Calculated properties

formula  symmetry  case  method  remark  result
CdPb2SeTe2 (11-20) surface  No. 156  t_film = 10.9 Å  WC  -  VBM depth below vacuum 4.82 eV
GaCuMg6O8  No. 123  neutral oxygen vacancy (next to 2 Ga and 4 Mg), 32 atoms per supercell  r²SCAN  -  density of states within about 0.4 eV of the Fermi energy 0.083 states/eV per atom
In7P2As2Sb3  No. 119  neutral antimony vacancy (site 2 of 2), 28 atoms per supercell  HSE  -  computed highest occupied to lowest unoccupied eigenvalue gap 0.000 eV
Cd4ZnTe5  Cm  -  N12  doubtful: it includes the strain energy of another functional's geometry  ΔHf -0.38 eV per atom
Ga5N4As  R3m  neutral O interstitial, 30-atom cell, from the pure elements  HSE  doubtful: it includes the strain energy of another functional's geometry  energy of formation -1.24 eV
MoTaZr2C4 (11-20) surface  No. 160  t_film = 4.8 Å  HISS  -  electron work function 3.66 eV
FePdPt3  P-1  -  PET-OMat-S (machine-learned potential)  -  Debye characteristic temperature from elastic data 274.6 K
HgSrAs2O7  No. 2  nitrogen on the oxygen site (site 4 of 7), sublattice concentration 1/28  HSE  -  computed widest gap in the density of states around EF 2.780 eV; computed highest occupied to lowest unoccupied eigenvalue gap 2.780 eV; net spin magnetisation per cell 1 μB; largest on-site spin moment 0.635 μB